Simulation summary

compound, space group, system, method, remark, substitution energy [eV]
gamma-InSe, R3m, "Cu_Se center (site 1 of 2), 1 in 14", DFT-LDA, doubtful: it includes the strain energy of another functional's geometry, 3.0
Sc₅Ge₃, Fmmm, "Zr_Sc center (14-fold site), 1 in 20", PET-OMat-S (machine-learned potential), -, 0.3
InGa₄Al₃Se₈, P3m1, "Zn_Al center (site 1 of 3), 1 in 12", PET-OMat-S+D3(BJ) (machine-learned potential), -, 0.6
BaO₆Cl₂, Fdd2, "S_O center (site 2 of 3), 1 in 24", DFT-LDA, doubtful: it includes the strain energy of another functional's geometry, 2.5
K2CuBr3, Pnma, "I substituting for Br (site 1 of 3), 1 in 24", SCAN+rVV10, doubtful: it includes the strain energy of another functional's geometry, 0.6
InAl2BP4, Amm2, "Be substituting for B, 1 in 4", rMS-RPBEl, doubtful: it includes the strain energy of another functional's geometry, -1.2
Ca2LaIn9, P4/mmm, "Hg substituting for In (site 4 of 4), 1 in 18", HSE06 hybrid DFT, doubtful: it includes the strain energy of another functional's geometry, 0.0
ScTaFe₄, F4̄3m, "Zr_Ta center, 1 in 4", PET-OMat-S (machine-learned potential), -, -0.5
TaVW₄Mo₂, P4̄m2, "Zr_Ta center, 1 in 4", DFT-LDA, doubtful: it includes the strain energy of another functional's geometry, 0.6
Ba₂PdAg₃Sb₄, P4̄m2, "Cd_Ag center (4-fold site), 1 in 12", DFT (PBEsol), -, 0.0
CsCl-type RhIn, Pm3̄m, "Pb_In center, 1 in 16", r2SCAN+SOC, -, 1.6
ordered NbAs₀.₁₂₅P₀.₈₇₅, Amm2, "Pb_P center (site 4 of 5), 1 in 14", r2SCAN meta-GGA, -, 4.4
BaB₂GeO₆, R3̄, "Al_Ge center, 1 in 7", PET-OMat-S (machine-learned potential), -, -2.8
Al4Zr2C5, R-3m, "F substituting for C (next to 3 Al and 3 Zr), 1 in 20", DFT (PBEsol), -, -2.9
SrMgZn, P-6m2, "Cu substituting for Zn, 1 in 12", r2SCAN+D3(BJ), doubtful, 0.5
W₅Mo₇, P2/m, "Pb_Mo center (site 4 of 4), 1 in 14", HSE06 hybrid DFT, -, 3.0
GaAl₃B₂As₆, P3m1, "Te_As center (site 6 of 6), 1 in 18", DFT (PBEsol), doubtful, 1.4
β1-Cu₃Al, -, "Ti_Al center, 1 in 8", HSE06 hybrid DFT, doubtful: it includes the strain energy of another functional's geometry, 1.5
Hf2CrMn3, R-3m, "Ti substituting for Mn, 1 in 12", DFT (PBEsol), -, 0.3
Hg₄Zn₂Se₃Te₃, Pm, "As_Se center (site 1 of 3), 1 in 6", PET-OMat-S+D3(BJ) (machine-learned potential), -, 1.0
Ga5N2PAs2, R3m, "S substituting for As (site 2 of 2), 1 in 8", mBEEF, doubtful: it includes the strain energy of another functional's geometry, -0.6
MnFeAs, F4̄3m, "Mg_Mn center, 1 in 8", vdW-DF2, doubtful, -0.3
HfZr₂B₆, P6/mmm, "Ti_Zr center, 1 in 12", r2SCAN meta-GGA, -, 0.2
Rh₂Ga₂Ge, P3̄m1, "Al_Ga center, 1 in 12", r2SCAN meta-GGA, -, -0.6
TaSe2, P-6m2, "V substituting for Ta (site 1 of 3), 1 in 12", rVV10, -, 0.3
Ti₃Cu₄In, P4/mmm, "Zn_In center, 1 in 4", PET-OMat-S (machine-learned potential), -, -0.1
Hf₇C₃, R3̄m, "Y_Hf center (site 4 of 4), 1 in 28", r2SCAN+SOC, doubtful: it includes the strain energy of another functional's geometry, 1.0
La3Ni4Ga2, C2/m, "Al substituting for Ga, 1 in 6", r2SCAN+SOC, -, 0.1
Ba₅Bi₃, P6₃/mcm, "Cs_Ba center (14-fold site), 1 in 20", HSE06 hybrid DFT, doubtful: it includes the strain energy of another functional's geometry, 0.8
La3Ir2, R-3, "Gd substituting for La (14-fold site), 1 in 18", PET-OMat-S (machine-learned potential), -, -0.1
Sr2Ag4SnGe3, C222, "Pb substituting for Ag (site 1 of 3), 1 in 12", DFT (PBEsol), doubtful, 0.3
BaVO₂H, Pmmm, "F_O center, 1 in 12", HSE06 hybrid DFT, doubtful: it includes the strain energy of another functional's geometry, -0.3